First-principles data

formula, system, theory, Rh–N bond length (additional bond between the reactants) [Å], Rh-N Mayer bond order (extra bond between the reactants), sum of Hirshfeld atomic charges Σq over the fragment from reactant 1 [e]
intermediate of the gas-phase ligand swap RhCl₃ + Al(N(CH₃)₂)3 → Rh(N(CH₃)₂)Cl₂ + Al(N(CH₃)₂)2Cl, "singlet, with both the old and the new bonds", ωB97X-D3(BJ), 2.15, 0.50, -0.29